* AsScTe (No. 129), neutral tellurium vacancy (V_Te), 24-atom cell: DFT-HSE06 (remark: doubtful) electronic density of states near the Fermi level (within about 0.4 eV) 0.175 states/eV per atom
* Al₄Ba₂Ga₃Ge (No. 115): DFT-r2SCAN electronic density of states near the Fermi level (within about 0.4 eV) 0.242 states/eV per atom
* tetragonal barium tungstate: MACE-MPA-0 (machine-learned potential) volume 17.6 Å3/atom
* MnTa₂(001) (No. 139), 4.8 Å film: MS-B86bl electronic density of states near the Fermi level (within about 0.2 eV) 1.010 states/eV per atom, spin polarization near EF 9.81 %, maximum site-projected spin moment 0.690 μB